First-principles data

According to PBEsol, the band of the Si-O stretch of O bonded to Al and Si (mixed with the Al-O stretch of O bonded to Al and Si; one mode per cell) at the reacting site after the step O-SiMe3* + Al2Me6 → O-Al2Me5* + SiMe4 (earlier: SiMe3(NMe2) binds at O-H and loses NMe2 as HNMe2) on OH-terminated α-cristobalite SiO2(101) with 4.9 single Si-OH groups per nm² (simulation cell of 1.6 nm²) (remark: not checked against measurements; the product may have lower forms; rough, from few k-points) has an in-plane IR intensity per cell (x + y) of 26 km/mol.
At the r²SCAN+rVV10 level, the band of the symmetric C-H stretch of CH3 bonded to Si (one mode per cell) at the reacting site before the step Cl* + SiMe3* → SiMe3Cl (earlier: SiMe3Cl dissociates at its bond to Cl) on clean Mo(110) (simulation cell of 1.1 nm²) (remark: not checked against measurements) shows an infrared band strength per cell for out-of-plane polarisation of 8.0 km/mol.
At the PBEsol level, the band of the antisymmetric Al-C stretch of CH3 bonded to Al (mixed with the rock of CH3 bonded to Al; the higher in wavenumber of 2 such; 2 modes per cell) at the reacting site after the step O-SiMe3* + Al2Me6 → O-Al2Me5* + SiMe4 (earlier: SiMe3(NMe2) binds at O-H and loses NMe2 as HNMe2) on hydroxyl-terminated α-Al2O3(0001) (15.3 μ-OH/nm²) (simulation cell of 1.4 nm²) (remark: not checked against measurements; the product may have lower forms) shows an infrared band strength per cell for out-of-plane polarisation of 5.1 km/mol.
According to r²SCAN+rVV10, the band of the antisymmetric Hf-O stretch of O bonded to two Hf (one mode per cell) at the reacting site before the step (O)2HfCl2* + H2O → (O)2HfCl(OH)* + HCl (earlier: HfCl4 binds at O-H and loses Cl as HCl, then the grafted group loses Cl as HCl to another O-H) on hydroxylated monoclinic HfO2(-111) with terminal and bridging OH densities of 2.3 and 2.3 nm⁻² respectively (simulation cell of 1.3 nm²) (remark: not checked against measurements) has an infrared band strength per cell for out-of-plane polarisation of 130 km/mol.
According to rev-vdW-DF2, the band of the Zn-O stretch of O bonded to Ga, In and Zn (mixed with the In-O stretch of O bonded to Ga, In and Zn; skeletal bend at Ga bonded to five O; one mode per cell) at the reacting site after the step O-H* + ZnEt2 → O-ZnEt* + C2H6 on amorphous InGaZnO4 surface model (OH coverage = 6.9 nm⁻²) (simulation cell of 1.2 nm²) (remark: not checked against measurements; one small patch, and a learned potential made the glass; the product may have lower forms) has an infrared band strength per cell for out-of-plane polarisation of 75 km/mol.
According to rev-vdW-DF2, the band of the scissor of CH2 bonded to C and N (mixed with the antisymmetric deformation of CH3 bonded to C; 2 modes per cell) at the reacting site after the step Si-H* + Hf(NEtMe)4 → Si-Hf(NEtMe)3* + HNEtMe on H–Si(111) (one Si–H bond per surface Si) (simulation cell of 1.2 nm²) (remark: not checked against measurements; the product may have lower forms) has an infrared band strength per cell for out-of-plane polarisation of 0.7 km/mol.
At the r²SCAN+rVV10 level, the band of the C-C stretch of CH3 bonded to C (mixed with the rock of CH3 bonded to C; the highest in wavenumber of 3 such; 4 modes per cell) at the reacting site after the step Hf(NEtMe)4 → Hf(NEtMe)3* + NEtMe* on clean β-Si3N4(0001) surface (simulation cell of 1.5 nm²) (remark: not checked against measurements; the product may have lower forms) shows an infrared band strength per cell for out-of-plane polarisation of 4.5 km/mol.
At the PBEsol level, the band of the C-H stretch of CH3 bonded to N (the higher in wavenumber of 2 such; 2 modes per cell) at the reacting site after the step SiMe3* → SiMe2* + Me* (earlier: SiMe3(NMe2) dissociates at its bond to NMe2) on clean Ir(111) (simulation cell of 1.0 nm²) (remark: not checked against measurements; the product may have lower forms) shows an infrared band strength per cell for out-of-plane polarisation of 18 km/mol.
At the r²SCAN+rVV10 level, the band of the C-O stretch of O bonded to C and W (mixed with the umbrella of CH3 bonded to C; the lower in wavenumber of 2 such; 2 modes per cell) at the reacting site after the step Ru(dmbd)(CO)3 → Ru(dmbd)(CO)2* + CO* (dmbd = 2,3-dimethylbutadiene) on clean W(110) (simulation cell of 1.1 nm²) (remark: not checked against measurements; the product may have lower forms) shows an infrared band strength per cell for out-of-plane polarisation of 5.8 km/mol.
At the PBEsol level, the band of the umbrella of CH3 bonded to N (mixed with the antisymmetric deformation of CH3 bonded to N; 7 modes per cell) at the reacting site after the step Ti(NMe2)4 → Ti(NMe2)3* + NMe2* on bare Ru(0001) (1.0 nm² cell) (remark: not checked against measurements; the product may have lower forms) shows an infrared band strength per cell for out-of-plane polarisation of 2.1 km/mol.
At the r²SCAN+rVV10 level, the band of the Mo-O stretch of O bonded to two Cu and Mo (one mode per cell) at the reacting site after the step MoO2Cl2 → MoO2Cl* + Cl* on clean Cu(100) (simulation cell of 1.0 nm²) (remark: not checked against measurements; the product may have lower forms) shows an infrared band strength per cell for out-of-plane polarisation of 0.2 km/mol.